Relaxed structures from a DFT study of MoN(PF3) adsorbed on Mo/N-terminated β-Mo2N(001)

They can include metastable forms and reference structures, such as a clean host or a free molecule. Learned potentials proposed many of the starting structures, and made any amorphous part.

A slab (F3Mo73N37P), relaxed in rev-vdW-DF2 with the first 72 atoms held:
114
Lattice="12.0037 0 0 -3.0009 9.0027 0 0 0 27.5" pbc="T T F"
Mo 1.511 1.5 6
Mo 7.512 1.5 6
Mo -1.49 4.501 6
Mo 4.511 4.501 6
Mo 1.51 7.502 6
Mo 7.512 7.502 6
N 0.01 0 6.094
N 6.012 0 6.094
N 3.011 3.001 6.094
N 9.013 3.001 6.094
N 0.01 6.002 6.094
N 6.012 6.002 6.094
Mo 4.511 1.5 6.189
Mo 10.513 1.5 6.189
Mo 1.511 4.501 6.189
Mo 7.512 4.501 6.189
Mo -1.49 7.502 6.189
Mo 4.511 7.502 6.189
Mo 3.011 0 7.997
Mo 9.013 0 7.997
Mo 0.01 3.001 7.997
Mo 6.012 3.001 7.997
Mo 3.011 6.002 7.997
Mo 9.013 6.002 7.997
N 1.511 1.5 8.091
N 7.512 1.5 8.091
N -1.49 4.501 8.091
N 4.511 4.501 8.091
N 1.51 7.502 8.091
N 7.512 7.502 8.091
Mo 0.01 0 8.185
Mo 6.012 0 8.185
Mo 3.011 3.001 8.185
Mo 9.013 3.001 8.185
Mo 0.01 6.002 8.185
Mo 6.012 6.002 8.185
Mo 4.511 1.5 9.993
Mo 10.513 1.5 9.993
Mo 1.511 4.501 9.993
Mo 7.512 4.501 9.993
Mo -1.49 7.502 9.993
Mo 4.511 7.502 9.993
N 3.011 0 10.088
N 9.013 0 10.088
N 0.01 3.001 10.088
N 6.012 3.001 10.088
N 3.011 6.002 10.088
N 9.013 6.002 10.088
Mo 1.511 1.5 10.182
Mo 7.512 1.5 10.182
Mo -1.49 4.501 10.182
Mo 4.511 4.501 10.182
Mo 1.51 7.502 10.182
Mo 7.512 7.502 10.182
Mo 0.01 0 11.99
Mo 6.012 0 11.99
Mo 3.011 3.001 11.99
Mo 9.013 3.001 11.99
Mo 0.01 6.002 11.99
Mo 6.012 6.002 11.99
N 4.511 1.5 12.084
N 10.513 1.5 12.084
N 1.511 4.501 12.084
N 7.512 4.501 12.084
N -1.49 7.502 12.084
N 4.511 7.502 12.084
Mo 3.011 0 12.178
Mo 9.013 0 12.178
Mo 0.01 3.001 12.178
Mo 6.012 3.001 12.178
Mo 3.011 6.002 12.178
Mo 9.013 6.002 12.178
N 5.992 0.027 14.04
N 5.991 6.001 14.032
N -2.985 9 14.031
Mo 7.484 1.537 14.104
N 3.007 3.007 14.064
N 9.02 2.996 14.072
Mo -1.46 4.426 14.148
N 0.024 6.003 14.058
Mo 7.518 7.502 14.058
Mo 1.501 1.472 14.162
Mo 4.542 4.491 14.181
Mo 7.453 4.469 14.22
Mo 1.508 7.528 14.167
Mo 4.507 7.54 14.235
Mo -1.41 7.579 14.217
Mo 4.475 1.479 14.254
Mo 10.529 1.499 14.271
Mo 1.486 4.482 14.27
Mo 5.997 8.972 15.943
Mo 3.027 0.013 16.01
Mo 0.032 2.996 16.005
Mo -0.004 5.999 16.044
Mo 2.994 6.02 15.982
Mo 9.046 6.024 15.959
Mo 2.984 8.961 16.036
Mo 3.035 3.008 16.055
Mo 8.944 3.15 16.139
Mo 5.875 5.975 16.093
N 7.452 7.525 16.134
N 7.51 1.411 16.174
Mo 6.163 3.091 16.156
Mo -2.883 8.899 16.161
N 1.539 1.53 16.305
N -1.413 4.477 16.314
N 4.421 4.49 16.365
N 1.479 7.492 16.353
N 7.588 3.502 17.671
Mo 7.627 5.332 17.786
P -2.526 8.046 18.328
F -1.329 7.103 18.835
F 8.27 7.085 19.099
F 0.594 0.017 19.591
